BaGa₂SiO₆ in C2/c | r²SCAN | mean phonon frequency (Ba) 103 cm-1 | mean phonon frequency (Ga) 248 cm-1 | mean phonon frequency (Si) 608 cm-1 | mean phonon frequency (O) 467 cm-1
ScCrO3 in Pnma, O 1s core level | HSE06 | binding energy from the valence band top 527.33 eV